An H atom (of a hydroxyl; nearest O at 0.972 and 2.21 Å; its O has Ga at 1.94 Å (which has 4 O), Zn at 2.06 Å (4 O)) at interstitial H (charge +1; as a hydroxyl; nearest metals Ga at 2.4 Å, Zn at 2.7 Å, Zn at 2.8 Å, Zn at 2.9 Å and Ga at 3.0 Å) in amorphous InGaZnO_x (In/Ga/Zn molar ratio 3/1/1) was studied in HSE06 on r2SCAN geometries (remark: such values missed their lab check, which had only other elements; a learned potential made the glass), where its ²H quadrupole coupling constant C_Q equals 0.282 MHz and its asymmetry ηQ of the quadrupole coupling tensor equals 0.04. the Ge–Cl bond-breaking reaction of Ge(OH)3-Cl with H3PO4 in water (3 additional explicit water molecules, 1 M etchant, associative mechanism) was studied in ωB97M-V/SMD//B3LYP-D4 (remark: this method missed its lab check; the change with temperature is unreliable), where its free energy of activation ΔG_act (80 °C, max. rise from reactants or any prior minimum) equals 39.7 kJ mol⁻¹, its log10 of the Eyring rate constant per bond (s⁻¹) at 80 °C and 1 M etchant equals 7.0, its free energy of activation ΔG_act (160 °C, max. rise from reactants or any prior minimum) equals 58.3 kJ mol⁻¹ and its log10 of the Eyring rate constant per bond (s⁻¹) at 160 °C and 1 M etchant equals 5.9. Within HSE06 on r2SCAN geometries, an O atom (bonded to 2 In, 1 Ga and 1 Zn at 1.90 to 2.35 Å) in amorphous InGaZnO_x (In/Ga/Zn molar ratio 5/1/3) (quenched structure 4, no defects) (remark: such values missed their lab check; a learned potential made the glass) is found to have a ¹⁷O quadrupole coupling constant (C_Q) of 2.74 MHz. Within PBE0-D3(BJ)//ωB97X-D3(BJ), dissociative electron capture by gaseous SiF2(OH) to give SiF(OH) + F⁻ (remark: not checked against measurements) is found to have a thermochemical onset at 0 K of 1.30 eV. The etch step (*O)2Si(OH)2 + H2O(g) → (*O)Si(OH)3 + *OH (H2O breaking the Si-O back bond, with a neighbouring group of the surface as the proton's relay; once the site has reacted with 1 H2O) on SiO2 (amorphous, OH surface density 4.1/nm²) (scission of the 1.63 Å bond at the Si with starting Si-O bonds of 1.61, 1.63, 1.63 and 1.63 Å, in-plane cell area 1.45 nm²) was studied in r2SCAN+rVV10 (remark: one patch of a glass that a learned potential made; one site of one small amorphous model; the surface is metastable, as it has a lower form), where its length of the newly formed Si–O bond in the product equals 1.63 Å, its length of the new O-H bond in the product (shorter of two) equals 0.97 Å and its length of the new O-H bond in the product (longer of two) equals 0.98 Å. An In atom (neighbours O at 2.06, 2.08, 2.11 and 2.22 Å; H at 2.09 Å; nearest metal Zn at 3.06 Å; 2.09 Å from the defect) at interstitial H (charge 0; as H on metal; nearest metals Zn at 1.8 Å, Zn at 1.8 Å, In at 2.1 Å, Zn at 2.9 Å and In at 3.5 Å) in amorphous In-Ga-Zn oxide (In:Ga:Zn = 5:1:6) was studied in r2SCAN (remark: a learned potential made the glass; the structure isn't a minimum in HSE06; this form is never the stable one in HSE06), where its site-projected s spin magnetisation (PAW sphere) equals -0.004 electrons, its l = 1 projected spin population in the atom's PAW augmentation sphere equals -0.001 electrons and its d-projected spin population within the atomic PAW sphere equals 0.010 electrons. the reaction CH3CH2CHC* → CH3CHCHC* + H* on Si-terminated ZrSi2(021) (axes c < a < b) was studied in harmonic transition-state theory on RPBE//rev-vdW-DF2, where its log10(kf/s⁻¹) at 200 °C equals 2.1, its log10(kf/s⁻¹) at 300 °C equals 3.9, its log10(kf/s⁻¹) at 400 °C equals 5.2 and its log10 of the backward rate constant in site⁻¹ s⁻¹ at 300 °C and unit coverages equals 2.2. Within collision-limit rate theory on ωB97M-V//ωB97X-D3(BJ), the gas-phase ligand exchange Ga(C2H5)3 + Al(CH3)3 → Ga(C2H5)2(CH3) + Al(C2H5)(CH3)2 (remark: not checked against measurements; no saddle was found, and the real rate may be far lower) is found to have an upper bound on log10(k∞/cm³ molecule⁻¹ s⁻¹) at 100 °C of -9.5, an upper bound on log10(k∞/cm³ molecule⁻¹ s⁻¹) at 200 °C of -9.5, an upper bound on log10(k∞/cm³ molecule⁻¹ s⁻¹) at 300 °C of -9.4 and an upper bound on log10(k∞/cm³ molecule⁻¹ s⁻¹) at 400 °C of -9.4.